| crystal | method | Ru-O bond length within the adsorbate [Å] | longest C-O bond length within the adsorbate [Å] |
|---|---|---|---|
| Ru(C2H4)Cp(CO)2 adsorbed on Ru(0001) | rev-vdW-DF2 | 2.24 | 1.25 |